Relaxed structures from a DFT study of interstitial Li at the threading edge (a-type) dislocation in AlN (P63mc)

They can include metastable forms and reference structures, such as a clean host or a free molecule. Learned potentials proposed many of the starting structures, and made any amorphous part.

The defect in the perfect supercell (Al336LiN336, net moment 1 μB), relaxed in r2SCAN:
673
Lattice="17.088 -18.8346 0 20.1949 18.8346 0 0 0 9.9566" pbc="T T T"
N 17.116 -17.022 1.872
N 15.536 -14.35 1.888
N 18.649 -14.341 1.885
N 21.754 -14.346 1.885
N 10.872 -11.658 1.886
N 13.98 -11.66 1.886
N 17.088 -11.658 1.886
N 20.199 -11.654 1.885
N 23.305 -11.656 1.885
N 9.319 -8.967 1.886
N 12.426 -8.969 1.886
N 15.533 -8.969 1.886
N 18.641 -8.968 1.886
N 21.75 -8.966 1.885
N 24.856 -8.967 1.885
N 7.765 -6.277 1.886
N 10.873 -6.278 1.886
N 13.98 -6.279 1.886
N 17.087 -6.278 1.886
N 20.194 -6.278 1.886
N 23.302 -6.276 1.886
N 26.409 -6.276 1.886
N 29.515 -6.278 1.886
N 6.212 -3.586 1.886
N 9.319 -3.588 1.886
N 12.426 -3.588 1.886
N 15.533 -3.589 1.886
N 18.64 -3.588 1.886
N 21.748 -3.587 1.886
N 24.855 -3.586 1.886
N 27.963 -3.586 1.886
N 31.07 -3.587 1.888
N 1.552 -0.893 1.888
N 4.66 -0.895 1.886
N 7.767 -0.897 1.886
N 10.873 -0.898 1.886
N 13.98 -0.898 1.885
N 17.086 -0.898 1.885
N 20.193 -0.898 1.886
N 23.3 -0.897 1.886
N 26.407 -0.896 1.886
N 29.515 -0.893 1.888
N 32.619 -0.897 1.879
N 35.731 -0.897 1.879
N 3.117 1.799 1.885
N 6.219 1.796 1.885
N 9.322 1.794 1.885
N 12.427 1.793 1.885
N 15.533 1.792 1.885
N 18.639 1.792 1.885
N 21.744 1.793 1.885
N 24.848 1.795 1.885
N 27.95 1.798 1.885
N 31.039 1.812 1.873
N 34.175 1.798 1.879
N 7.77 4.487 1.885
N 10.875 4.484 1.885
N 13.98 4.482 1.885
N 17.086 4.482 1.885
N 20.192 4.483 1.885
N 23.297 4.485 1.885
N 26.401 4.488 1.885
N 29.506 4.493 1.885
N 32.619 4.484 1.888
N 9.322 7.176 1.885
N 12.427 7.173 1.885
N 15.533 7.172 1.885
N 18.639 7.172 1.885
N 21.746 7.174 1.885
N 24.851 7.178 1.885
N 27.956 7.18 1.885
N 10.874 9.867 1.886
N 13.979 9.861 1.885
N 17.086 9.86 1.885
N 20.194 9.861 1.885
N 23.299 9.867 1.886
N 26.405 9.869 1.885
N 15.531 12.547 1.885
N 18.642 12.547 1.885
N 21.746 12.557 1.886
N 24.852 12.559 1.886
N 17.087 15.215 1.873
N 20.191 15.248 1.888
N 23.299 15.249 1.886
Al 34.175 -1.819 2.439
Al 32.599 0.911 2.44
Al 35.752 0.912 2.438
Al 13.98 -15.249 2.482
Al 17.096 -15.237 2.478
Al 20.201 -15.242 2.474
Al 12.426 -12.556 2.477
Al 15.534 -12.556 2.477
Al 21.751 -12.552 2.475
Al 18.645 -12.549 2.475
Al 10.872 -9.864 2.475
Al 13.98 -9.866 2.475
Al 17.087 -9.865 2.475
Al 20.196 -9.861 2.475
Al 23.303 -9.863 2.475
Al 26.409 -9.865 2.475
Al 9.319 -7.174 2.475
Al 12.426 -7.175 2.475
Al 15.533 -7.175 2.475
Al 18.641 -7.174 2.475
Al 21.749 -7.173 2.475
Al 24.856 -7.173 2.475
Al 27.962 -7.174 2.475
Al 4.657 -4.482 2.475
Al 7.765 -4.483 2.475
Al 10.873 -4.484 2.475
Al 13.98 -4.485 2.475
Al 17.087 -4.485 2.475
Al 20.194 -4.484 2.475
Al 23.302 -4.483 2.475
Al 26.409 -4.482 2.475
Al 29.516 -4.483 2.477
Al 3.105 -1.791 2.477
Al 6.213 -1.793 2.475
Al 9.32 -1.794 2.475
Al 12.427 -1.795 2.475
Al 15.533 -1.795 2.475
Al 18.64 -1.795 2.475
Al 21.747 -1.794 2.475
Al 24.854 -1.793 2.475
Al 27.962 -1.792 2.477
Al 31.071 -1.791 2.482
Al 1.564 0.902 2.478
Al 4.666 0.899 2.475
Al 7.77 0.897 2.475
Al 10.875 0.896 2.475
Al 13.98 0.895 2.475
Al 17.086 0.895 2.475
Al 20.192 0.896 2.475
Al 23.297 0.897 2.475
Al 26.401 0.898 2.475
Al 29.503 0.902 2.478
Al 6.217 3.59 2.475
Al 9.322 3.587 2.475
Al 12.427 3.586 2.475
Al 15.533 3.585 2.475
Al 18.639 3.586 2.475
Al 21.745 3.587 2.475
Al 24.85 3.589 2.475
Al 27.954 3.592 2.474
Al 31.059 3.597 2.478
Al 7.769 6.28 2.475
Al 10.874 6.277 2.475
Al 13.979 6.276 2.475
Al 17.086 6.275 2.475
Al 20.193 6.276 2.475
Al 23.299 6.278 2.475
Al 26.404 6.282 2.475
Al 29.51 6.285 2.475
Al 12.425 8.966 2.475
Al 15.532 8.965 2.475
Al 18.64 8.965 2.475
Al 21.747 8.967 2.475
Al 24.852 8.971 2.475
Al 27.958 8.973 2.475
Al 13.977 11.654 2.475
Al 17.087 11.653 2.474
Al 20.196 11.654 2.475
Al 23.3 11.661 2.475
Al 26.406 11.662 2.475
Al 15.531 14.339 2.478
Al 18.643 14.339 2.478
Al 21.745 14.352 2.477
Al 20.191 17.044 2.482
N 34.175 -1.877 4.306
N 32.548 0.94 4.306
N 35.803 0.941 4.305
N 13.98 -15.267 4.382
N 17.103 -15.228 4.376
N 20.203 -15.241 4.374
N 12.427 -12.56 4.377
N 15.533 -12.56 4.376
N 21.752 -12.552 4.375
N 18.647 -12.546 4.374
N 10.873 -9.865 4.375
N 13.98 -9.867 4.375
N 17.087 -9.865 4.375
N 20.197 -9.86 4.374
N 23.303 -9.862 4.375
N 26.409 -9.864 4.375
N 9.319 -7.174 4.375
N 12.426 -7.175 4.375
N 15.533 -7.175 4.375
N 18.641 -7.174 4.375
N 21.749 -7.172 4.375
N 24.856 -7.173 4.375
N 27.962 -7.174 4.375
N 4.657 -4.482 4.375
N 7.765 -4.483 4.375
N 10.873 -4.484 4.375
N 13.98 -4.485 4.375
N 17.087 -4.485 4.375
N 20.194 -4.484 4.375
N 23.302 -4.483 4.375
N 26.41 -4.482 4.375
N 29.518 -4.481 4.376
N 3.102 -1.79 4.376
N 6.212 -1.793 4.375
N 9.32 -1.794 4.375
N 12.427 -1.795 4.375
N 15.533 -1.795 4.375
N 18.64 -1.795 4.375
N 21.747 -1.794 4.375
N 24.855 -1.793 4.375
N 27.965 -1.791 4.376
N 31.086 -1.782 4.382
N 1.576 0.903 4.376
N 4.67 0.899 4.374
N 7.771 0.897 4.374
N 10.875 0.896 4.375
N 13.98 0.895 4.375
N 17.086 0.895 4.375
N 20.192 0.896 4.375
N 23.296 0.897 4.374
N 26.397 0.898 4.374
N 29.491 0.903 4.376
N 6.218 3.59 4.375
N 9.322 3.587 4.375
N 12.427 3.586 4.375
N 15.533 3.585 4.375
N 18.639 3.586 4.375
N 21.745 3.587 4.375
N 24.849 3.589 4.375
N 27.952 3.593 4.374
N 31.052 3.606 4.376
N 7.769 6.28 4.375
N 10.873 6.277 4.375
N 13.979 6.275 4.375
N 17.086 6.275 4.375
N 20.193 6.276 4.375
N 23.299 6.278 4.375
N 26.404 6.283 4.375
N 29.508 6.288 4.374
N 12.425 8.965 4.374
N 15.532 8.964 4.375
N 18.641 8.964 4.375
N 21.748 8.966 4.374
N 24.852 8.972 4.375
N 27.958 8.975 4.375
N 13.975 11.651 4.374
N 17.087 11.65 4.374
N 20.198 11.651 4.374
N 23.299 11.662 4.375
N 26.406 11.663 4.375
N 15.526 14.329 4.376
N 18.647 14.329 4.376
N 21.743 14.354 4.376
N 20.175 17.053 4.382
Al 17.115 -17.023 4.947
Al 32.68 -0.862 4.913
Al 35.669 -0.86 4.913
Al 34.176 1.726 4.913
Al 31.041 1.811 4.947
Al 17.087 15.217 4.947
Al 15.532 -14.36 4.962
Al 18.653 -14.337 4.963
Al 21.755 -14.345 4.964
Al 10.873 -11.66 4.963
Al 13.98 -11.662 4.964
Al 17.087 -11.66 4.963
Al 20.199 -11.653 4.964
Al 23.305 -11.656 4.964
Al 9.319 -8.967 4.964
Al 12.426 -8.969 4.964
Al 15.533 -8.969 4.964
Al 18.641 -8.968 4.964
Al 21.75 -8.965 4.964
Al 24.856 -8.966 4.964
Al 7.765 -6.277 4.964
Al 10.873 -6.278 4.964
Al 13.98 -6.279 4.964
Al 17.087 -6.278 4.964
Al 20.194 -6.277 4.964
Al 23.302 -6.276 4.964
Al 26.409 -6.276 4.964
Al 29.516 -6.276 4.963
Al 6.211 -3.586 4.964
Al 9.319 -3.588 4.964
Al 12.426 -3.588 4.964
Al 15.533 -3.589 4.964
Al 18.64 -3.588 4.964
Al 21.748 -3.587 4.964
Al 24.856 -3.586 4.964
Al 27.964 -3.585 4.964
Al 31.076 -3.58 4.962
Al 1.542 -0.891 4.962
Al 4.658 -0.895 4.963
Al 7.767 -0.897 4.964
Al 10.873 -0.898 4.964
Al 13.98 -0.898 4.964
Al 17.086 -0.898 4.964
Al 20.193 -0.898 4.964
Al 23.3 -0.897 4.964
Al 26.409 -0.895 4.963
Al 29.524 -0.892 4.962
Al 3.122 1.8 4.963
Al 6.22 1.796 4.964
Al 9.323 1.794 4.964
Al 12.428 1.792 4.964
Al 15.533 1.792 4.964
Al 18.639 1.792 4.964
Al 21.744 1.793 4.964
Al 24.847 1.795 4.964
Al 27.945 1.799 4.963
Al 7.77 4.487 4.964
Al 10.875 4.484 4.964
Al 13.98 4.482 4.964
Al 17.086 4.482 4.964
Al 20.192 4.483 4.964
Al 23.297 4.485 4.964
Al 26.4 4.489 4.964
Al 29.502 4.497 4.963
Al 32.623 4.475 4.962
Al 9.322 7.176 4.964
Al 12.426 7.173 4.964
Al 15.533 7.171 4.964
Al 18.64 7.171 4.964
Al 21.746 7.173 4.964
Al 24.85 7.178 4.964
Al 27.956 7.182 4.964
Al 10.874 9.867 4.964
Al 13.978 9.859 4.964
Al 17.086 9.858 4.964
Al 20.195 9.86 4.964
Al 23.299 9.868 4.964
Al 26.405 9.87 4.964
Al 15.529 12.542 4.963
Al 18.644 12.542 4.963
Al 21.745 12.559 4.963
Al 24.852 12.559 4.964
Al 20.185 15.255 4.962
Al 23.297 15.251 4.964
Li 34.174 0.001 6.45
N 17.121 -17.019 6.861
N 15.535 -14.354 6.864
N 18.654 -14.338 6.863
N 21.756 -14.345 6.864
N 10.872 -11.659 6.864
N 13.98 -11.661 6.864
N 17.088 -11.659 6.864
N 20.2 -11.653 6.864
N 23.305 -11.656 6.864
N 9.319 -8.968 6.864
N 12.426 -8.969 6.864
N 15.533 -8.969 6.864
N 18.641 -8.968 6.864
N 21.75 -8.965 6.864
N 24.857 -8.966 6.864
N 7.765 -6.277 6.864
N 10.873 -6.278 6.864
N 13.98 -6.279 6.864
N 17.087 -6.279 6.864
N 20.194 -6.278 6.864
N 23.302 -6.276 6.864
N 26.409 -6.276 6.864
N 29.516 -6.277 6.864
N 6.212 -3.586 6.864
N 9.319 -3.588 6.864
N 12.426 -3.588 6.864
N 15.533 -3.589 6.864
N 18.64 -3.588 6.864
N 21.748 -3.587 6.864
N 24.856 -3.586 6.864
N 27.963 -3.585 6.864
N 31.073 -3.585 6.864
N 1.549 -0.891 6.864
N 4.659 -0.895 6.864
N 7.767 -0.897 6.864
N 10.873 -0.898 6.864
N 13.98 -0.898 6.864
N 17.086 -0.898 6.864
N 20.193 -0.898 6.864
N 23.3 -0.897 6.864
N 26.408 -0.895 6.864
N 29.518 -0.892 6.864
N 32.639 -0.885 6.904
N 35.71 -0.885 6.904
N 3.123 1.801 6.863
N 6.22 1.796 6.864
N 9.323 1.794 6.864
N 12.428 1.792 6.864
N 15.533 1.792 6.864
N 18.639 1.792 6.864
N 21.744 1.793 6.864
N 24.847 1.796 6.864
N 27.944 1.801 6.863
N 31.033 1.815 6.861
N 34.175 1.774 6.904
N 7.771 4.487 6.864
N 10.875 4.484 6.864
N 13.98 4.482 6.864
N 17.086 4.482 6.864
N 20.192 4.483 6.864
N 23.296 4.485 6.864
N 26.399 4.49 6.864
N 29.5 4.497 6.863
N 32.62 4.481 6.864
N 9.322 7.177 6.864
N 12.427 7.173 6.864
N 15.533 7.171 6.864
N 18.639 7.171 6.864
N 21.745 7.173 6.864
N 24.85 7.178 6.864
N 27.955 7.182 6.864
N 10.874 9.867 6.864
N 13.978 9.859 6.864
N 17.086 9.857 6.864
N 20.194 9.86 6.864
N 23.298 9.868 6.864
N 26.405 9.87 6.864
N 15.531 12.54 6.863
N 18.642 12.54 6.863
N 21.745 12.558 6.864
N 24.852 12.559 6.864
N 17.087 15.209 6.861
N 20.188 15.25 6.864
N 23.298 15.25 6.864
Al 20.19 17.044 7.45
Al 13.98 -15.25 7.45
Al 17.103 -15.225 7.45
Al 20.204 -15.24 7.453
Al 12.426 -12.557 7.452
Al 15.534 -12.557 7.452
Al 21.752 -12.551 7.453
Al 18.647 -12.547 7.454
Al 10.872 -9.865 7.453
Al 13.98 -9.866 7.453
Al 17.087 -9.865 7.453
Al 20.197 -9.861 7.453
Al 23.303 -9.862 7.453
Al 26.409 -9.864 7.453
Al 9.319 -7.174 7.453
Al 12.426 -7.175 7.453
Al 15.533 -7.175 7.453
Al 18.641 -7.174 7.453
Al 21.749 -7.172 7.453
Al 24.856 -7.173 7.453
Al 27.962 -7.174 7.453
Al 4.657 -4.482 7.453
Al 7.765 -4.483 7.453
Al 10.873 -4.485 7.453
Al 13.98 -4.485 7.453
Al 17.087 -4.485 7.453
Al 20.194 -4.484 7.453
Al 23.302 -4.483 7.453
Al 26.409 -4.482 7.453
Al 29.516 -4.483 7.452
Al 34.175 -1.9 7.534
Al 3.104 -1.791 7.452
Al 6.213 -1.793 7.453
Al 9.32 -1.794 7.453
Al 12.427 -1.795 7.453
Al 15.533 -1.795 7.453
Al 18.64 -1.795 7.453
Al 21.747 -1.794 7.453
Al 24.854 -1.793 7.453
Al 27.963 -1.792 7.452
Al 31.072 -1.791 7.45
Al 1.578 0.901 7.45
Al 4.67 0.899 7.453
Al 7.771 0.897 7.453
Al 10.875 0.896 7.453
Al 13.98 0.895 7.453
Al 17.086 0.895 7.453
Al 20.192 0.896 7.453
Al 23.296 0.897 7.453
Al 26.397 0.899 7.454
Al 29.488 0.901 7.451
Al 32.528 0.952 7.535
Al 35.821 0.952 7.534
Al 6.218 3.59 7.453
Al 9.322 3.587 7.453
Al 12.427 3.586 7.453
Al 15.533 3.585 7.453
Al 18.639 3.585 7.453
Al 21.744 3.587 7.453
Al 24.849 3.589 7.453
Al 27.951 3.594 7.453
Al 31.052 3.61 7.451
Al 7.769 6.28 7.453
Al 10.874 6.277 7.453
Al 13.979 6.275 7.453
Al 17.086 6.275 7.453
Al 20.193 6.276 7.453
Al 23.299 6.278 7.453
Al 26.403 6.283 7.453
Al 29.508 6.288 7.454
Al 12.425 8.966 7.453
Al 15.532 8.963 7.453
Al 18.64 8.964 7.453
Al 21.748 8.966 7.453
Al 24.852 8.972 7.453
Al 27.958 8.974 7.453
Al 17.086 11.649 7.453
Al 13.976 11.651 7.454
Al 20.197 11.651 7.453
Al 23.299 11.661 7.453
Al 26.406 11.663 7.453
Al 15.523 14.327 7.451
Al 18.65 14.327 7.451
Al 21.745 14.352 7.452
N 17.094 -15.235 9.348
N 1.565 0.899 9.348
N 29.502 0.899 9.349
N 31.061 3.599 9.349
N 15.528 14.34 9.348
N 18.645 14.34 9.348
N 13.98 -15.239 9.352
N 20.2 -15.243 9.353
N 12.425 -12.554 9.353
N 15.535 -12.554 9.353
N 21.751 -12.552 9.353
N 18.644 -12.549 9.353
N 10.872 -9.864 9.353
N 13.98 -9.865 9.353
N 17.088 -9.864 9.353
N 20.196 -9.861 9.353
N 23.303 -9.863 9.353
N 26.408 -9.865 9.353
N 9.319 -7.173 9.353
N 12.426 -7.175 9.353
N 15.533 -7.175 9.353
N 18.641 -7.174 9.353
N 21.749 -7.172 9.353
N 24.855 -7.173 9.353
N 27.961 -7.175 9.353
N 4.658 -4.482 9.353
N 7.765 -4.483 9.353
N 10.873 -4.484 9.353
N 13.98 -4.485 9.353
N 17.087 -4.485 9.353
N 20.194 -4.484 9.353
N 23.301 -4.483 9.353
N 26.409 -4.483 9.353
N 29.514 -4.485 9.353
N 3.107 -1.792 9.352
N 6.214 -1.793 9.353
N 9.32 -1.794 9.353
N 12.427 -1.795 9.353
N 15.533 -1.795 9.353
N 18.64 -1.795 9.353
N 21.747 -1.794 9.353
N 24.853 -1.793 9.353
N 27.96 -1.792 9.353
N 31.063 -1.796 9.353
N 34.175 -1.815 9.394
N 4.666 0.898 9.353
N 7.77 0.897 9.353
N 10.875 0.896 9.353
N 13.98 0.895 9.353
N 17.086 0.895 9.353
N 20.192 0.896 9.353
N 23.297 0.897 9.353
N 26.401 0.898 9.353
N 32.602 0.91 9.394
N 35.748 0.91 9.394
N 6.217 3.589 9.353
N 9.322 3.587 9.353
N 12.427 3.586 9.353
N 15.533 3.586 9.353
N 18.639 3.586 9.353
N 21.745 3.587 9.353
N 24.85 3.589 9.353
N 27.956 3.592 9.353
N 7.768 6.28 9.353
N 10.873 6.277 9.353
N 13.979 6.276 9.353
N 17.086 6.276 9.353
N 20.193 6.276 9.353
N 23.299 6.278 9.353
N 26.404 6.282 9.353
N 29.51 6.286 9.353
N 12.425 8.966 9.353
N 15.532 8.965 9.353
N 18.64 8.965 9.353
N 21.748 8.967 9.353
N 24.853 8.971 9.353
N 27.959 8.973 9.353
N 13.977 11.654 9.353
N 17.087 11.654 9.353
N 20.196 11.654 9.353
N 23.3 11.661 9.353
N 26.406 11.662 9.353
N 21.747 14.35 9.352
N 20.199 17.039 9.352
Al 15.535 -14.346 9.944
Al 18.649 -14.341 9.943
Al 21.753 -14.346 9.942
Al 10.872 -11.657 9.943
Al 13.98 -11.659 9.943
Al 17.088 -11.657 9.943
Al 20.198 -11.654 9.942
Al 23.304 -11.656 9.942
Al 9.319 -8.967 9.942
Al 12.426 -8.968 9.942
Al 15.533 -8.968 9.942
Al 18.641 -8.967 9.942
Al 21.75 -8.966 9.942
Al 24.856 -8.967 9.942
Al 7.765 -6.277 9.942
Al 10.873 -6.278 9.942
Al 13.98 -6.278 9.942
Al 17.087 -6.278 9.942
Al 20.194 -6.277 9.942
Al 23.302 -6.276 9.942
Al 26.409 -6.277 9.942
Al 29.514 -6.279 9.943
Al 6.212 -3.587 9.942
Al 9.319 -3.587 9.942
Al 12.426 -3.588 9.942
Al 15.533 -3.588 9.942
Al 18.64 -3.588 9.942
Al 21.747 -3.587 9.942
Al 24.855 -3.586 9.942
Al 27.962 -3.586 9.943
Al 31.067 -3.589 9.944
Al 1.556 -0.895 9.944
Al 4.661 -0.896 9.942
Al 7.767 -0.897 9.942
Al 10.874 -0.898 9.942
Al 13.98 -0.898 9.942
Al 17.086 -0.898 9.942
Al 20.193 -0.898 9.942
Al 23.3 -0.897 9.942
Al 26.406 -0.896 9.943
Al 29.511 -0.895 9.944
Al 35.74 -0.902 9.949
Al 3.117 1.798 9.943
Al 6.219 1.796 9.942
Al 9.322 1.794 9.942
Al 12.427 1.792 9.942
Al 15.533 1.792 9.942
Al 18.639 1.792 9.942
Al 21.744 1.793 9.942
Al 24.848 1.795 9.943
Al 27.95 1.798 9.943
Al 34.175 1.809 9.95
Al 7.77 4.486 9.942
Al 10.874 4.484 9.942
Al 13.98 4.482 9.942
Al 17.086 4.482 9.942
Al 20.192 4.483 9.942
Al 23.297 4.485 9.942
Al 26.402 4.488 9.943
Al 29.506 4.494 9.943
Al 32.619 4.489 9.944
Al 9.321 7.176 9.942
Al 12.426 7.173 9.942
Al 15.533 7.172 9.942
Al 18.64 7.172 9.942
Al 21.746 7.174 9.942
Al 24.851 7.178 9.942
Al 27.957 7.181 9.943
Al 10.874 9.866 9.942
Al 13.978 9.861 9.943
Al 17.086 9.86 9.942
Al 20.194 9.861 9.943
Al 23.299 9.867 9.942
Al 26.405 9.869 9.942
Al 15.53 12.547 9.943
Al 18.643 12.547 9.943
Al 21.747 12.556 9.942
Al 24.853 12.559 9.942
Al 20.195 15.245 9.944
Al 23.3 15.249 9.942
Al 17.118 -17.021 9.953
Al 32.61 -0.902 9.95
Al 31.037 1.813 9.953
Al 17.087 15.212 9.953
